Computed values

formula, symmetry, case, method, remark, result
amorphous SiO2 with 4.1 OH/nm², -, "reaction O-H* + Mo(cht)(CO)3 → O-Mo(CO)3(cht·H)* (Mo(cht)(CO)3 = tricarbonyl(cycloheptatriene)molybdenum) at a full inhibitor layer of (dimethylamino)trimethylsilane (bound by SiMe3(NMe2) + H* → SiC3H9* + C2H7N; 2.8 per nm²), less one molecule per cell,, 1.45 nm² slab cell, gas phase at 10 Pa", transition-state theory on rev-vdW-DF2//r2SCAN+rVV10, "not checked against measurements; from a constrained structure, not a true saddle; one patch of a glass that a learned potential made; the slab has a lower form; with estimated vibrations", "Arrhenius activation energy of the reaction from the adsorbed state at 250 °C 1.34 eV; log10 of the first-order rate constant for reaction of the adsorbed species, in s⁻¹, at 250 °C -0.3; lg(k_rev/s⁻¹), T = 250 °C 6.9; log10 of forward reaction events per site per second at 250 °C, disregarding the reverse reaction -8.6"
bare amorphous InGaZnO4, -, "Zn atom (in CH3Zn; bonded to C, and to 2 O of the surface) of reacted ZnMe2 (split into CH3Zn (on O) and CH3 (on In)), coverage 0.86 per nm²", r2SCAN ΔSCF on r2SCAN+rVV10 geometries, "its lab check passed, but had no case like this; one small patch, and a learned potential made the glass; other products may be lower", XPS chemical shift of Zn 2p3/2 from the substrate component 0.17 eV; Zn 2p3/2 initial-state shift vs. the substrate line 0.22 eV; final-state contribution to the Zn 2p3/2 core-level shift relative to the substrate peak -0.05 eV
aqueous species Cr(C6H5N3)(OH)(H2O)4²⁺, -, "octahedral, quartet, ligand bound by 1 ring N, protonated at ring N; ligand, in any protonation state: benzotriazole", B3LYP-D4/C-PCM with 12 explicit outer waters, -, mean chromium–ring nitrogen bond length 2.050 Å; ⟨r(Cr–OOH)⟩ 1.911 Å; average chromium–water bond length 2.031 Å; number of H-bonds donated by the solute to the outer waters 10; number of H-bonds accepted by the solute from the outer waters 4
a-InGaZnO (In:Ga:Zn = 1:2:1), -, "Zn atom (with a share of the trapped electrons; neighbours O at 1.89, 1.98 and 2.04 Å; nearest metal Ga at 2.38 Å; 3.44 Å from the defect) at an O vacancy holding one H (charge -1; as H on metal; the missing O was bonded to 1 In, 2 Ga and 1 Zn; nearest metals Zn at 1.8 Å, In at 2.2 Å, Ga at 2.4 Å, Ga at 3.1 Å and Zn at 3.4 Å)", LAK ΔSCF on r2SCAN geometries, "not checked against measurements; a learned potential made the glass; it may ionize in a larger cell; metals trap two of the electrons, and in HSE06 such forms are almost never as stable as charge +1; without the cell's charged background, about 0.2 eV higher per unit of positive charge", ΔBE(Zn 2p) relative to the Zn mean in the defect-free film -0.61 eV
reaction Ta((CH3)3CN)(N(CH3)2)2(NH2)* + H* → Ta((CH3)3CN)(N(CH3)2)(NH2)* + HN(CH3)2* on N-terminated ε-TaN(10-11), -, -, harmonic transition-state theory on r2SCAN+rVV10//rev-vdW-DF2, the same calculation in rev-vdW-DF2 missed its lab check on barriers, log10 of the reverse reaction rate per site in s⁻¹ at unit coverages and 300 °C -5.5
Si vacancy on the Si termination of R-3m-phase CaSi2(0001), -, "bulk-truncated surface, most stable termination", RPBE, the same calculation in r2SCAN missed its lab check on pure metals' adatoms; this ideal face wouldn't be stable in equilibrium, "diffusion barrier Em 0.33 eV; sum of formation and migration energies for diffusion, stoichiometric composition at 300 °C 1.40 eV"
a stack of amorphous HfO2 on monolayer WS2, -, interface 1, HISS, one small model of the interface; the same calculation in HSE06 missed its lab check, valence band offset (VBM of monolayer WS2 less that of amorphous HfO2) 1.71 eV; conduction band offset (CBM of amorphous HfO2 less that of monolayer WS2) 2.49 eV
orthorhombic hafnium(IV) oxide (HfO2), "Pca21, no. 29", "C dopant on an O site, charge +1, spin 1/2, on the O site with 4 Hf at a mean 2.18 Å, about C1 symmetry, nucleus: O with 1 C at 1.44 Å and 4 Hf at 2.13 to 2.74 Å, 1.44 Å from the atom with the most spin", PBEsol on HSE06 geometries, the electron may be partly the host's own, isotropic ¹⁷O hyperfine constant A_iso -5.04 MHz; ¹⁷O axial hyperfine parameter b with A∥ = a + 2b -17.9 MHz; ¹⁷O quadrupole coupling constant -7.38 MHz; Voronoi atomic spin population ρ 0.107 electrons
an extra Na atom in amorphous Si4O5N2, -, "charge 0, mean over cells", r2SCAN meta-GGA, not checked against measurements; a learned potential made the glass; charge or spin leaves the guest in some cells, diffusion barrier for 10 Å of travel starting at the global-minimum site 1.39 eV
B2 ruthenium monoaluminide, "Pm-3m, no. 221", Sn dopant on an Al site, DFT (PBEsol), not checked against measurements, "ΔE^f (hydrostatic, ΔV/V0 = -1.5%) 134 meV; ΔE^f (hydrostatic, ΔV/V0 = +1.5%) -128 meV; strain-induced change in formation energy, (001) biaxial strain of -2% 205 meV; strain-induced change in formation energy, (001) biaxial strain of +2% -161 meV; formation energy relative to the unstrained crystal at -1% strain under [100] uniaxial stress 33 meV; formation energy relative to the unstrained crystal at +1% strain under [100] uniaxial stress -29 meV"
near-interface N dangling-bond defect (N bonded to two Si) with additional H in Si3N4/Si(001), -, 1.4 Å into the a-Si3N4 from interface 2, HISS, one site in one model; a lower structure may be missing; not checked against measurements, "passivation reaction energy referenced to molecular H2 (EF at Si mid-gap, negative = exothermic) -1.88 eV"
tetragonal LaIr2B2C, "I4/mmm, no. 139", r2SCAN-optimized geometry, LAK + Boltzmann transport with a constant mean free path, the same calculation in r2SCAN missed its lab check, Hall carrier concentration nH at 295 K (from the magnitude of the mean RH) 2.03 ×10²² cm⁻³; μH(295 K) per nm of mean free path 2.39 cm²/(V s)
gas-phase reaction SnCl2 → SnCl + Cl, -, -, a collision-limit estimate on ωB97M-V//PBE0-D3(BJ), not checked against measurements; spin-orbit coupling is treated only roughly, upper-limit estimate of log10(k∞ / s⁻¹) at T = 200 °C -26.0; upper-limit estimate of log10(k∞ / s⁻¹) at T = 300 °C -18.8; upper-limit estimate of log10(k∞ / s⁻¹) at T = 400 °C -13.6
reaction Rh(CH2CHCH2)3(g) + 3/4 CH3OH(g) → Rh(s) + 3 CH3CHCH2(g) + 3/4 CO(g), -, -, ωB97M-V with measured sublimation enthalpies, this method missed its lab check, reaction enthalpy at 298 K -1.78 eV
tantalum–CH3C(CH2)(CH3)N fragment on the Al-terminated Al3Ta(110) surface, -, -, optB88-vdW//rev-vdW-DF2, the same calculation in rev-vdW-DF2 missed its lab check, "E_f (vs. Ta(s), CH4(g), NH3(g), H2(g)) 3.35 eV"
gaseous Sn(hmds)⁻, -, "triplet, anion of: (bis(trimethylsilyl)amido)tin", ωB97X-D3(BJ), -, Hirshfeld atomic charge of Sn -0.33 e; Hirshfeld charge on the bis(trimethylsilyl)amido ligand -0.68 e; Hirshfeld spin population ρ_spin(Sn) 1.66; Hirshfeld spin population on the bis(trimethylsilyl)amido ligand 0.34